Relaxed structures from a DFT study of the etch step CF3I(g) → CF3 (on 1 O) + I (on 2 Ga), with the surface's Ga-O formed, and Ga-O and Ga-O parted (CF3I breaking its C-I bond) on bare β-Ga2O3(010)

They can include metastable forms, forms that only their symmetry keeps from distorting, and reference structures, such as a clean host or a free molecule. Many lattices were held, and may come from another functional. Learned potentials proposed many of the starting structures, and made any amorphous part.

A slab (1 C, 3 F, 48 Ga, 1 I and 72 O atoms), relaxed in r2SCAN+rVV10 with the first 40 atoms held:
125
Lattice="11.595 0 0 -2.9132 11.8541 0 0 0 25" pbc="T T F"
O 1.456 0.069 6.014
O 7.253 0.069 6.014
O 1.499 3.641 6.036
O 7.296 3.641 6.036
O 4.134 3.983 6
O 9.931 3.983 6
O -1.263 7.878 6.001
O 4.535 7.878 6.001
O 1.372 8.219 6.035
O 7.17 8.219 6.035
O 1.416 11.791 6.014
O 7.213 11.791 6.014
Ga 1.415 1.8 6.404
Ga 7.213 1.8 6.404
Ga -0.049 4.481 6.366
Ga 5.748 4.481 6.366
Ga 2.92 7.38 6.366
Ga 8.718 7.38 6.366
Ga 1.456 10.06 6.404
Ga 7.253 10.06 6.404
Ga 4.34 0.983 7.488
Ga 10.137 0.983 7.488
Ga 3.006 4.064 7.471
Ga 8.803 4.064 7.471
Ga -0.135 7.796 7.471
Ga 5.663 7.796 7.471
Ga -1.469 10.877 7.488
Ga 4.329 10.877 7.488
O 0.099 5.854 7.574
O 5.896 5.854 7.574
O 2.772 6.006 7.574
O 8.57 6.006 7.574
O 0.068 2.008 7.723
O 5.866 2.008 7.723
O 2.818 2.07 7.684
O 8.616 2.07 7.684
O 0.053 9.79 7.684
O 5.85 9.79 7.684
O 2.803 9.852 7.723
O 8.6 9.852 7.723
O 4.289 0.012 9.098
O 7.291 0.004 9.094
O 10.088 0.007 9.094
O 1.569 3.876 9.131
O 7.363 3.876 9.135
O 4.19 4.066 9.064
O 9.985 4.057 9.067
O -1.31 7.79 9.062
O 4.487 7.797 9.068
O 1.311 7.982 9.13
O 7.11 7.977 9.129
O -1.424 11.846 9.113
Ga 1.323 1.899 9.248
Ga 7.119 1.908 9.249
Ga 0.008 4.915 9.198
Ga 5.808 4.926 9.201
Ga 2.868 6.941 9.202
Ga 8.668 6.933 9.205
Ga 7.343 9.951 9.247
Ga 1.542 9.957 9.255
Ga 4.319 1.012 10.62
Ga 10.123 0.999 10.617
Ga 3.007 4.034 10.558
Ga 8.807 4.012 10.57
Ga -0.123 7.835 10.56
Ga 5.675 7.847 10.567
Ga 4.345 10.85 10.613
O 8.565 2.046 10.695
O 2.762 2.063 10.691
O 0.047 5.92 10.713
O 2.842 5.94 10.727
O 5.833 5.933 10.719
O 8.633 5.916 10.721
O 0.112 9.814 10.684
O 5.906 9.814 10.677
O 8.523 9.996 10.742
Ga -1.449 10.843 10.653
O 0.134 1.889 10.754
O 5.941 1.868 10.753
O 2.722 10.006 10.758
O 1.507 3.875 12.145
O 4.269 3.922 12.084
O 7.318 3.859 12.128
O 10.076 3.898 12.117
O -1.384 7.904 12.05
O 1.352 8.001 12.123
O 4.411 7.963 12.099
O 7.151 7.988 12.109
O -1.363 11.819 12.248
O 4.457 11.78 12.242
O 4.224 0.095 12.252
O 10.055 0.087 12.257
Ga 1.345 1.893 12.317
Ga 7.125 1.862 12.339
Ga -0.015 4.979 12.333
Ga 5.796 4.952 12.32
Ga 2.881 6.936 12.328
Ga 8.682 6.914 12.32
Ga 7.393 9.979 12.349
Ga 1.525 9.995 12.358
Ga 10.192 1.494 13.43
Ga 8.707 4.145 13.421
Ga 2.931 4.17 13.406
Ga 5.768 7.724 13.414
Ga -0.077 7.759 13.405
Ga 4.302 10.38 13.433
Ga 4.394 1.473 13.456
Ga -1.487 10.593 13.635
O 6.014 1.964 13.831
O 2.848 2.335 13.796
O 8.641 2.306 13.815
O 2.883 5.897 13.816
O 8.669 5.879 13.812
O -0.003 6.02 13.817
O 5.8 5.987 13.809
O 0.038 9.591 13.756
O 5.864 9.565 13.797
O 8.539 9.821 13.776
O 2.677 9.92 13.826
O 0.244 1.898 13.868
I 1.567 0.343 15.858
F -1.082 9.419 16.758
F 0.818 10.45 16.796
C -0.475 10.564 17.052
F -0.644 10.828 18.345

A slab (1 C, 3 F, 48 Ga, 1 I and 72 O atoms), relaxed in r2SCAN+rVV10 with the first 40 atoms held:
125
Lattice="11.595 0 0 -2.9132 11.8541 0 0 0 25" pbc="T T F"
O 1.456 0.069 6.014
O 7.253 0.069 6.014
O 1.499 3.641 6.036
O 7.296 3.641 6.036
O 4.134 3.983 6
O 9.931 3.983 6
O -1.263 7.878 6.001
O 4.535 7.878 6.001
O 1.372 8.219 6.035
O 7.17 8.219 6.035
O 1.416 11.791 6.014
O 7.213 11.791 6.014
Ga 1.415 1.8 6.404
Ga 7.213 1.8 6.404
Ga -0.049 4.481 6.366
Ga 5.748 4.481 6.366
Ga 2.92 7.38 6.366
Ga 8.718 7.38 6.366
Ga 1.456 10.06 6.404
Ga 7.253 10.06 6.404
Ga 4.34 0.983 7.488
Ga 10.137 0.983 7.488
Ga 3.006 4.064 7.471
Ga 8.803 4.064 7.471
Ga -0.135 7.796 7.471
Ga 5.663 7.796 7.471
Ga -1.469 10.877 7.488
Ga 4.329 10.877 7.488
O 0.099 5.854 7.574
O 5.896 5.854 7.574
O 2.772 6.006 7.574
O 8.57 6.006 7.574
O 0.068 2.008 7.723
O 5.866 2.008 7.723
O 2.818 2.07 7.684
O 8.616 2.07 7.684
O 0.053 9.79 7.684
O 5.85 9.79 7.684
O 2.803 9.852 7.723
O 8.6 9.852 7.723
O 4.302 0.012 9.114
O 7.29 0 9.098
O 1.577 3.892 9.09
O 7.338 3.891 9.131
O 4.189 4.097 9.051
O 9.961 4.08 9.083
O -1.312 7.78 9.11
O 4.491 7.8 9.061
O -1.413 11.812 9.139
O 7.189 11.832 9.061
Ga 1.36 1.882 9.217
Ga 0.005 4.904 9.182
Ga 5.8 4.951 9.206
Ga 8.67 6.901 9.231
Ga 2.859 6.968 9.19
O 1.284 7.98 9.154
O 7.126 7.975 9.16
Ga 1.532 9.954 9.22
Ga 7.111 1.904 9.262
Ga 7.383 9.936 9.267
Ga 10.137 1.044 10.521
Ga 3.002 4.075 10.531
O 2.79 2.081 10.616
O 8.573 2.059 10.6
Ga 8.738 3.978 10.566
Ga -0.152 7.806 10.644
Ga 5.651 7.875 10.574
Ga 4.382 10.876 10.633
Ga 4.322 1.019 10.66
O 0.141 1.946 10.69
O -0.016 5.874 10.727
O 2.79 5.99 10.721
O 5.874 5.979 10.713
O 0.141 9.779 10.732
O 5.925 9.82 10.699
O 2.796 9.916 10.673
Ga -1.427 10.826 10.721
O 5.939 1.869 10.772
O 8.661 5.893 10.781
O 8.545 9.983 10.777
O 1.537 3.863 12.035
O 4.258 4.015 12.014
O 7.258 3.841 12.149
O 4.395 7.953 12.108
O 1.609 0.035 12.216
O 4.237 0.007 12.214
O 9.988 0.175 12.154
Ga 1.445 1.93 12.192
O 10.05 3.64 12.215
Ga -0.055 4.795 12.246
O -1.323 7.862 12.215
O 7.187 8.062 12.204
Ga 1.632 9.965 12.172
Ga 5.771 5.005 12.312
O 1.274 7.997 12.298
O 4.379 11.781 12.278
Ga 2.855 6.928 12.353
Ga 8.674 6.939 12.366
Ga 7.392 10.064 12.371
Ga 6.904 1.853 12.471
Ga 10.081 1.715 13.199
Ga 2.95 4.14 13.372
Ga 5.747 7.767 13.446
Ga 8.604 4.131 13.476
Ga 4.212 10.403 13.502
O 2.793 2.321 13.622
Ga -0.102 7.39 13.582
Ga 4.179 1.087 13.761
O 0.196 1.596 13.77
O 0.036 5.633 13.801
O 2.9 5.865 13.814
O 8.731 5.857 13.819
O 5.852 6.022 13.806
O 5.779 9.597 13.84
O 2.551 9.918 13.786
O 8.485 10.183 13.839
O 5.767 1.867 13.895
O 8.501 2.298 13.868
Ga -2.091 11.62 13.899
O -0.318 8.466 15.02
I -0.09 11.642 15.61
C -0.059 8.088 16.256
F -0.289 6.777 16.485
F 1.227 8.322 16.614
F -0.83 8.777 17.128

A slab (1 C, 3 F, 48 Ga, 1 I and 72 O atoms), relaxed in r2SCAN+rVV10 with the first 40 atoms held:
125
Lattice="11.595 0 0 -2.9132 11.8541 0 0 0 25" pbc="T T F"
O 1.456 0.069 6.014
O 7.253 0.069 6.014
O 1.499 3.641 6.036
O 7.296 3.641 6.036
O 4.134 3.983 6
O 9.931 3.983 6
O -1.263 7.878 6.001
O 4.535 7.878 6.001
O 1.372 8.219 6.035
O 7.17 8.219 6.035
O 1.416 11.791 6.014
O 7.213 11.791 6.014
Ga 1.415 1.8 6.404
Ga 7.213 1.8 6.404
Ga -0.049 4.481 6.366
Ga 5.748 4.481 6.366
Ga 2.92 7.38 6.366
Ga 8.718 7.38 6.366
Ga 1.456 10.06 6.404
Ga 7.253 10.06 6.404
Ga 4.34 0.983 7.488
Ga 10.137 0.983 7.488
Ga 3.006 4.064 7.471
Ga 8.803 4.064 7.471
Ga -0.135 7.796 7.471
Ga 5.663 7.796 7.471
Ga -1.469 10.877 7.488
Ga 4.329 10.877 7.488
O 0.099 5.854 7.574
O 5.896 5.854 7.574
O 2.772 6.006 7.574
O 8.57 6.006 7.574
O 0.068 2.008 7.723
O 5.866 2.008 7.723
O 2.818 2.07 7.684
O 8.616 2.07 7.684
O 0.053 9.79 7.684
O 5.85 9.79 7.684
O 2.803 9.852 7.723
O 8.6 9.852 7.723
O 4.289 0.012 9.097
O 7.291 0.003 9.095
O 10.087 0.007 9.094
O 1.57 3.876 9.13
O 7.364 3.876 9.134
O 4.19 4.065 9.063
O 9.985 4.057 9.067
O -1.311 7.79 9.061
O 4.486 7.798 9.068
O 1.31 7.982 9.129
O 7.108 7.977 9.129
O -1.424 11.846 9.113
Ga 1.323 1.899 9.248
Ga 7.121 1.908 9.248
Ga 0.009 4.915 9.197
Ga 5.809 4.924 9.2
Ga 2.867 6.943 9.201
Ga 8.666 6.933 9.204
Ga 7.342 9.952 9.247
Ga 1.54 9.957 9.254
Ga 4.319 1.011 10.619
Ga 10.123 0.999 10.617
Ga 3.008 4.034 10.558
Ga 8.809 4.014 10.57
Ga -0.126 7.835 10.56
Ga 5.673 7.845 10.567
Ga 4.344 10.849 10.614
O 8.565 2.047 10.695
O 2.762 2.063 10.691
O 0.046 5.92 10.713
O 2.84 5.939 10.726
O 5.831 5.931 10.718
O 8.632 5.917 10.722
O 0.11 9.814 10.684
O 5.905 9.815 10.678
O 8.52 9.997 10.742
Ga -1.451 10.844 10.654
O 0.134 1.889 10.753
O 5.94 1.869 10.752
O 2.72 10.006 10.758
O -1.386 7.905 12.05
O 1.507 3.876 12.145
O 4.268 3.921 12.085
O 7.317 3.861 12.127
O 10.076 3.897 12.12
O 1.349 8.002 12.124
O 4.407 7.96 12.097
O 7.144 7.987 12.106
O 4.457 11.783 12.241
O 4.222 0.095 12.252
O 10.055 0.09 12.258
Ga 1.346 1.893 12.315
Ga 7.123 1.865 12.338
Ga -0.015 4.98 12.333
Ga 5.794 4.953 12.319
Ga 2.876 6.934 12.327
Ga 8.677 6.919 12.32
Ga 7.387 9.98 12.347
O -1.367 11.819 12.25
Ga 1.523 9.996 12.358
Ga 10.189 1.503 13.425
Ga 8.705 4.149 13.42
Ga 2.93 4.168 13.406
Ga 5.76 7.725 13.414
Ga -0.081 7.761 13.405
Ga 4.299 10.389 13.439
Ga 4.394 1.472 13.455
Ga -1.493 10.591 13.637
O 6.013 1.963 13.831
O 2.847 2.333 13.797
O 8.638 2.31 13.817
O 2.882 5.896 13.816
O 8.667 5.882 13.811
O -0.004 6.022 13.816
O 5.798 5.988 13.809
O 0.035 9.593 13.758
O 5.859 9.566 13.795
O 8.536 9.81 13.771
O 2.675 9.921 13.826
O 0.242 1.905 13.865
I 1.495 0.357 15.855
F -1.144 9.43 16.743
F 0.707 10.523 16.981
C -0.61 10.591 17.109
F -0.913 10.826 18.383

A slab (1 C, 3 F, 48 Ga, 1 I and 72 O atoms), relaxed in r2SCAN+rVV10 with the first 40 atoms held:
125
Lattice="11.595 0 0 -2.9132 11.8541 0 0 0 25" pbc="T T F"
O 1.456 0.069 6.014
O 7.253 0.069 6.014
O 1.499 3.641 6.036
O 7.296 3.641 6.036
O 4.134 3.983 6
O 9.931 3.983 6
O -1.263 7.878 6.001
O 4.535 7.878 6.001
O 1.372 8.219 6.035
O 7.17 8.219 6.035
O 1.416 11.791 6.014
O 7.213 11.791 6.014
Ga 1.415 1.8 6.404
Ga 7.213 1.8 6.404
Ga -0.049 4.481 6.366
Ga 5.748 4.481 6.366
Ga 2.92 7.38 6.366
Ga 8.718 7.38 6.366
Ga 1.456 10.06 6.404
Ga 7.253 10.06 6.404
Ga 4.34 0.983 7.488
Ga 10.137 0.983 7.488
Ga 3.006 4.064 7.471
Ga 8.803 4.064 7.471
Ga -0.135 7.796 7.471
Ga 5.663 7.796 7.471
Ga -1.469 10.877 7.488
Ga 4.329 10.877 7.488
O 0.099 5.854 7.574
O 5.896 5.854 7.574
O 2.772 6.006 7.574
O 8.57 6.006 7.574
O 0.068 2.008 7.723
O 5.866 2.008 7.723
O 2.818 2.07 7.684
O 8.616 2.07 7.684
O 0.053 9.79 7.684
O 5.85 9.79 7.684
O 2.803 9.852 7.723
O 8.6 9.852 7.723
O 4.29 0.007 9.093
O 7.291 0.004 9.094
O 10.086 0.006 9.095
O 1.567 3.877 9.129
O 7.359 3.878 9.132
O 4.186 4.065 9.069
O 9.98 4.061 9.065
O -1.309 7.794 9.062
O 4.486 7.795 9.069
O 1.313 7.982 9.132
O 7.107 7.98 9.131
O -1.421 11.845 9.112
Ga 1.325 1.9 9.247
Ga 7.119 1.909 9.249
Ga 0.006 4.915 9.198
Ga 5.804 4.927 9.204
Ga 2.869 6.936 9.204
Ga 8.667 6.94 9.2
Ga 7.344 9.953 9.249
Ga 1.544 9.954 9.253
Ga 4.319 1.007 10.612
Ga 10.119 1.002 10.619
Ga 2.999 4.025 10.566
Ga 8.797 4.022 10.565
Ga -0.122 7.835 10.561
Ga 5.67 7.843 10.568
Ga 4.348 10.853 10.613
O 0.132 1.883 10.742
O 8.561 2.047 10.693
O 2.76 2.055 10.689
O 0.048 5.922 10.714
O 2.85 5.935 10.73
O 5.821 5.928 10.728
O 8.623 5.928 10.715
O 0.112 9.816 10.689
O 5.906 9.812 10.681
O 8.526 9.997 10.747
Ga -1.447 10.851 10.655
O 5.939 1.867 10.752
O 2.724 10.006 10.757
O 1.516 3.878 12.126
O 4.261 3.894 12.109
O 7.31 3.867 12.12
O 10.056 3.924 12.095
O -1.384 7.911 12.059
O 1.358 7.999 12.122
O 4.41 7.963 12.104
O 7.153 7.992 12.117
O 4.223 0.101 12.249
O 4.455 11.78 12.243
O 10.046 0.078 12.254
Ga 1.31 1.894 12.325
Ga 7.129 1.868 12.341
Ga 5.782 4.944 12.329
Ga -0.018 4.965 12.33
Ga 2.883 6.926 12.332
Ga 8.682 6.911 12.318
Ga 7.385 9.982 12.346
O -1.37 11.817 12.265
Ga 1.535 9.999 12.354
Ga 4.386 1.522 13.41
Ga 10.169 1.479 13.44
Ga 8.703 4.146 13.413
Ga 2.904 4.152 13.423
Ga -0.065 7.747 13.399
Ga 5.767 7.722 13.416
Ga 4.303 10.38 13.431
Ga -1.482 10.554 13.611
O 0.186 2.013 13.807
O 6.008 1.972 13.824
O 2.825 2.314 13.832
O 8.618 2.306 13.8
O 2.882 5.885 13.819
O 8.665 5.88 13.814
O 0.001 6.01 13.813
O 5.794 5.987 13.814
O 0.048 9.583 13.758
O 5.863 9.562 13.81
O 8.523 9.843 13.794
O 2.68 9.914 13.825
F 10.154 0.065 15.614
I -1.45 11.847 16.144
F 7.841 10.107 16.627
C 8.044 11.398 16.554
F 10.652 0.114 17.712

A slab (1 C, 3 F, 48 Ga, 1 I and 72 O atoms), relaxed in r2SCAN+rVV10 with the first 40 atoms held:
125
Lattice="11.595 0 0 -2.9132 11.8541 0 0 0 25" pbc="T T F"
O 1.456 0.069 6.014
O 7.253 0.069 6.014
O 1.499 3.641 6.036
O 7.296 3.641 6.036
O 4.134 3.983 6
O 9.931 3.983 6
O -1.263 7.878 6.001
O 4.535 7.878 6.001
O 1.372 8.219 6.035
O 7.17 8.219 6.035
O 1.416 11.791 6.014
O 7.213 11.791 6.014
Ga 1.415 1.8 6.404
Ga 7.213 1.8 6.404
Ga -0.049 4.481 6.366
Ga 5.748 4.481 6.366
Ga 2.92 7.38 6.366
Ga 8.718 7.38 6.366
Ga 1.456 10.06 6.404
Ga 7.253 10.06 6.404
Ga 4.34 0.983 7.488
Ga 10.137 0.983 7.488
Ga 3.006 4.064 7.471
Ga 8.803 4.064 7.471
Ga -0.135 7.796 7.471
Ga 5.663 7.796 7.471
Ga -1.469 10.877 7.488
Ga 4.329 10.877 7.488
O 0.099 5.854 7.574
O 5.896 5.854 7.574
O 2.772 6.006 7.574
O 8.57 6.006 7.574
O 0.068 2.008 7.723
O 5.866 2.008 7.723
O 2.818 2.07 7.684
O 8.616 2.07 7.684
O 0.053 9.79 7.684
O 5.85 9.79 7.684
O 2.803 9.852 7.723
O 8.6 9.852 7.723
O 1.494 0.004 9.094
O 4.291 0.008 9.096
O 7.292 0.002 9.096
O 10.09 0.007 9.096
O 1.562 3.883 9.14
O 7.359 3.882 9.133
O 4.178 4.065 9.08
O 9.979 4.068 9.07
O -1.313 7.792 9.069
O 4.489 7.793 9.067
O 1.307 7.979 9.125
O 7.108 7.976 9.13
Ga 0.005 4.923 9.203
Ga 5.797 4.922 9.205
Ga 2.868 6.94 9.196
Ga 8.665 6.933 9.204
Ga 1.545 9.953 9.247
Ga 7.345 9.952 9.249
Ga 1.323 1.915 9.253
Ga 7.118 1.91 9.251
Ga 4.317 1.017 10.614
Ga 10.119 1.013 10.616
Ga 3.001 4.028 10.596
Ga 8.794 4.022 10.569
Ga -0.127 7.84 10.565
Ga 5.679 7.834 10.564
Ga -1.447 10.847 10.609
Ga 4.355 10.843 10.611
O 2.759 2.058 10.688
O 8.558 2.054 10.688
O 0.034 5.93 10.727
O 2.834 5.938 10.716
O 5.825 5.921 10.733
O 8.631 5.93 10.728
O 0.111 9.807 10.678
O 5.915 9.806 10.677
O 2.736 9.984 10.74
O 8.535 9.981 10.745
O 0.141 1.873 10.755
O 5.935 1.879 10.751
O 4.231 3.921 12.144
O 7.303 3.863 12.138
O 10.06 3.917 12.1
O -1.38 7.928 12.102
O 1.36 8.006 12.116
O 4.427 7.965 12.084
O 7.169 7.995 12.129
O 4.242 0.076 12.233
O 10.018 0.062 12.23
O 1.503 3.871 12.155
O -1.346 11.78 12.228
O 4.438 11.776 12.237
Ga 1.329 1.865 12.348
Ga 7.115 1.864 12.344
Ga 5.765 4.941 12.343
Ga -0.019 4.955 12.328
Ga 2.901 6.935 12.303
Ga 8.684 6.902 12.338
Ga 1.564 9.999 12.335
Ga 7.364 9.983 12.341
Ga 4.381 1.456 13.448
Ga 8.705 4.124 13.42
Ga 5.762 7.724 13.417
Ga -0.028 7.75 13.413
Ga 4.302 10.395 13.447
Ga 10.167 1.422 13.459
Ga 2.864 4.146 13.495
Ga -1.497 10.433 13.464
O 0.199 1.882 13.831
O 5.999 1.942 13.831
O 2.812 2.254 13.765
O 8.624 2.28 13.79
O 2.923 5.92 13.787
O 8.72 5.859 13.824
O 0.04 6.008 13.828
O 5.842 5.994 13.819
O 0.056 9.585 13.793
O 5.859 9.566 13.796
O 2.685 9.891 13.817
O 8.485 9.91 13.827
I 1.11 4.35 15.922
F 1.197 1.53 16.726
F 3.145 2.462 16.828
C 1.84 2.647 17.056
F 1.67 2.86 18.362
